Calculated properties

Hf<sub>2</sub>MgO<sub>5</sub> [Cmcm], hafnium-on-magnesium antisite defect
functional: r2SCAN with HSE06 band edges
ZPL position for hole capture by a center of charge 0: 5.15 eV
Franck–Condon shift for hole capture at charge 0: 1.47 eV
average vibrational quantum for hole capture by a center of charge 0: 45 meV
crossing-point barrier for nonradiative multiphonon hole capture by the center in charge state 0: 2.29 eV
free-to-bound emission peak (radiative hole capture, initial q = 0): 3.67 eV
photoluminescence linewidth at 300 K for recombination of a valence-band hole with the defect in charge state 0: 0.73 eV

InNbO4 [P2/c], Nb on In's site
functional: r2SCAN with HSE06 band edges
transition level ε(2+/+) measured down from the CBM: 1.00 eV
transition level ε(+/0) measured down from the CBM: 0.60 eV

AuZr6N4 [Cmcm]
functional: DFT-r2SCAN
main component V<sub>zz</sub> of the EFG tensor at Au: 26.0 ×10²¹ V/m²
asymmetry parameter of the electric field gradient at Au: 0.17
abs(C<sub>Q</sub>) for Au: 343 MHz
highest NQR transition frequency for Au: 172 MHz

Pt<sub>3</sub>Er<sub>5</sub> [P6<sub>3</sub>/mcm]
functional: DFT-r2SCAN
main component V<sub>zz</sub> of the EFG tensor at Pt: 7.41 ×10²¹ V/m²
asymmetry parameter of the electric field gradient at Pt: 0.56

YNbPd2Sn2 [Pmn21]
functional: r2SCAN + SOC
remark: The undoped crystal's own electrons and holes change the coefficient by 10 μV/K or more up to 10¹⁹ per cm³ at 600 K and up to 10²⁰ at 900 K, and the second set's often at heavier doping and lower temperature too. Those values, of which some even have their sign reversed, hang on the gap, and on giving electrons and holes the same relaxation time. HSE06 gives these bands a gap of 0.54 eV
thermopower S (undoped, a direction, 300 K): -145 μV K⁻¹
thermopower S (undoped, a direction, 600 K): -45 μV K⁻¹
thermopower S (undoped, a direction, 900 K): -23 μV K⁻¹
Seebeck tensor component S<sub>bb</sub> at 300 K without doping: 247 μV K⁻¹
Seebeck tensor component S<sub>bb</sub> at 900 K without doping: 34 μV K⁻¹

InMn<sub>2</sub>NaCl<sub>6</sub> [C2/c]
functional: r2SCAN + SOC
Mn orbital magnetic moment (spin quantization axis along b): 0.005 Bohr magnetons
m<sub>orb</sub>(Mn) for M ∥ [−0.43 0 1]: 0.005 Bohr magnetons

orthorhombic ZnSb(010)/monoclinic BiS<sub>2</sub>(10-1) stack
functional: r2SCAN+rVV10
ideal work of separation (W<sub>sep</sub>): 0.66 J/m²
interfacial dipole shift: -0.79 eV

CdAuSr [Pnma], 197Au Mössbauer spectrum
functional: DFT-r2SCAN
Au Mössbauer ΔE<sub>Q</sub>: 2.39 mm/s
main component V<sub>zz</sub> of the EFG tensor at Au: 20.5 ×10²¹ V/m²
asymmetry parameter of the electric field gradient at Au: 0.79

Sn<sub>12</sub>Au<sub>4</sub>La [Im-3], 197Au Mössbauer spectrum
functional: DFT-r2SCAN
Au Mössbauer ΔE<sub>Q</sub>: 0.90 mm/s
main component V<sub>zz</sub> of the EFG tensor at Au: 8.48 ×10²¹ V/m²
asymmetry parameter of the electric field gradient at Au: 0.00

CeB<sub>3</sub>H<sub>12</sub> [Fm-3c]
functional: DFT-r2SCAN
magnetic moment: 0.00 Bohr magnetons per atom

Ba<sub>4</sub>P<sub>2</sub>O [Cmce], free carriers (electrons)
functional: r2SCAN + SOC
maximum PF/τ at 900 K: 19 ×10¹⁰ W/(m K² s)

scheelite-type ZrSiO<sub>4</sub>, niobium incorporated on the zirconium sublattice, in the growth that favours it most
functional: r2SCAN with HSE06 band edges
defect formation energy at mid-gap: 0.20 eV

spinel Mg<sub>2</sub>SiO<sub>4</sub>, nitrogen incorporated on the oxygen sublattice
functional: r2SCAN with HSE06 band edges
zero-phonon line (ZPL) for electron capture at q = 0: 3.51 eV

IrFr<sub>5</sub>O<sub>6</sub> [C2/m]
functional: DFT-r2SCAN
T<sub>C</sub>: 51 K

GaMn [I4/mmm]
functional: DFT-r2SCAN
θ<sub>CW</sub>: -2620 K
experiment: Mn0.50Ga0.50 (alloy): Curie-Weiss temperature = -377 K (673 to 958 K)

W<sub>2</sub>CuLaO<sub>8</sub> [P-1]
functional: GW (G0W0 from r2SCAN)
calculated direct band gap: 2.76 eV
calculated band gap in the presence of spin-orbit coupling: 2.68 eV
calculated smallest direct gap including spin–orbit coupling (SOC): 2.70 eV

Rh3Au2In8 [Cmmm]
functional: DFT-r2SCAN
main component V<sub>zz</sub> of the EFG tensor at Au: 3.10 ×10²¹ V/m²
asymmetry parameter of the electric field gradient at Au: 0.01
abs(C<sub>Q</sub>) for Au: 41.0 MHz
highest NQR transition frequency for Au: 20.5 MHz

Sn<sub>2</sub>MnTi<sub>6</sub> [P-62m]
functional: r2SCAN + SOC
orbital magnetic moment of manganese with spins along [120]: 0.005 Bohr magnetons
orbital moment μ<sub>L</sub> of Mn for spins parallel to the c axis: 0.008 Bohr magnetons

Sn<sub>2</sub>Sr<sub>5</sub>As [I4/mcm]
functional: DFT-r2SCAN
mean Bader effective charge Q<sub>B</sub> of Sr: 1.27 e
mean Bader effective charge Q<sub>B</sub> of Sn: -1.93 e
mean Bader effective charge Q<sub>B</sub> of As: -2.17 e

RbC<sub>4</sub>O<sub>2</sub>N<sub>2</sub>H<sub>3</sub>S [C2/m], at 300 K
functional: DFT-r2SCAN
median lifetime of phonons carrying heat along the worst-conducting direction: 3.6 ps

UCe<sub>3</sub>Rb<sub>3</sub>Se<sub>8</sub> [R-3m]
functional: r2SCAN+rVV10
average Bader volume of Rb: 29.4 Å3
average Bader volume of Ce: 21.6 Å3
average Bader volume of U: 21.1 Å3
average Bader volume of Se: 40.4 Å3

Ga<sub>4</sub>Zn<sub>3</sub>IrLa<sub>2</sub> [P-4m2]
functional: DFT-r2SCAN
main component V<sub>zz</sub> of the EFG tensor at Ir: -18.3 ×10²¹ V/m²
asymmetry parameter of the electric field gradient at Ir: 0.00

InZn<sub>2</sub>Sr<sub>5</sub> [I4/mcm]
functional: DFT-r2SCAN
main component V<sub>zz</sub> of the EFG tensor at Zn: 1.82 ×10²¹ V/m²
asymmetry parameter of the electric field gradient at Zn: 0.86
abs(C<sub>Q</sub>) for Zn: 5.37 MHz
highest NQR transition frequency for Zn: 1.45 MHz

ordered In<sub>0.875</sub>Ga<sub>0.125</sub>P [F-43m], neutral indium vacancy defect, site 4a at 0 0 0, In-rich
functional: r2SCAN+rVV10
remark: ends as P on In's site beside a vacancy of P
change in net magnetic moment: 1 Bohr magnetons

Cu2P7 [C2/m], P vacancy, site 8j at 0.02 0.25 0.58
functional: DD-RSH-CAM
remark: further charges may be stable
transition level ε(+/0) measured from the VBM: 0.71 eV
transition level ε(+/0) measured down from the CBM: 0.57 eV
transition level ε(0/-) measured from the VBM: 1.24 eV
transition level ε(0/-) measured down from the CBM: 0.03 eV

CoV<sub>6</sub>As [Pm-3]
functional: DFT-r2SCAN
θ<sub>CW</sub>: -20 K

CuFe2F8·2H2O [C2/c]
functional: r2SCAN+U
m<sub>e</sub>*: 18.00 m_e

P21/c As2Se3(010) on P4/nmm BiOI(001)
functional: r2SCAN+rVV10 with HSE06 band edges
remark: this method missed its lab check
E<sub>c</sub>(As<sub>2</sub>Se<sub>3</sub>) - E<sub>c</sub>(BiOI): 1.26 eV

In<sub>2</sub>Ag<sub>2</sub>Se<sub>3</sub>S [C2]
functional: r2SCAN+rVV10
rms displacement u<sub>rms</sub> of Ag along [100] at T = 298 K: 0.200 Å
rms displacement of Ag along the b axis at 298 K: 0.184 Å
rms vibrational amplitude of silver in the c direction at 298 K: 0.213 Å
rms displacement u<sub>rms</sub> of In along [100] at T = 298 K: 0.131 Å
rms displacement of In along the b axis at 298 K: 0.134 Å
rms vibrational amplitude of indium in the c direction at 298 K: 0.138 Å

TiVPt2 [P4/mmm]
functional: DFT-r2SCAN
average volume per atom: 14.8 A^3/atom

La2Pt2Ga [Cmmm]
functional: DFT-r2SCAN
main component V<sub>zz</sub> of the EFG tensor at Pt: -38.7 ×10²¹ V/m²
asymmetry parameter of the electric field gradient at Pt: 0.88

Ag4CdGe2S7 [Cc]
functional: DFT-r2SCAN
rms displacement u<sub>rms</sub> of Ge along [100] at T = 298 K: 0.106 Å
rms displacement of Ge along the b axis at 298 K: 0.108 Å
rms vibrational amplitude of germanium in the c direction at 298 K: 0.110 Å
rms displacement u<sub>rms</sub> of S along [100] at T = 298 K: 0.134 Å
rms displacement of S along the b axis at 298 K: 0.139 Å
rms vibrational amplitude of sulfur in the c direction at 298 K: 0.129 Å